formula; space group; system; method; remark; result
Sn2GePb; P3m1; -1% uniaxial strain parallel to [0001]; rev-vdW-DF2; doubtful; strain energy per atom 0.683 meV/atom
WSSe; -; sheet, +0.8% biaxial strain in its plane; DFT (PBEsol); -; "strain energy per atom 1.844 meV/atom; avg. in-plane σ2D (tension > 0) 1.308 N/m"
ZrSi2; Fddd; +3% (001) biaxial strain, out-of-plane dimension fixed; PET-OMAD-S (machine-learned potential); -; "strain energy per atom 22.43 meV/atom; ⟨σ∥⟩ (tension positive) 6.925 GPa"
In5Al2N7; C2; +1.6% (001) biaxial strain, out-of-plane dimension fixed; PET-OMat-S (machine-learned potential); -; "strain energy per atom 7.154 meV/atom; ⟨σ∥⟩ (tension positive) 4.791 GPa"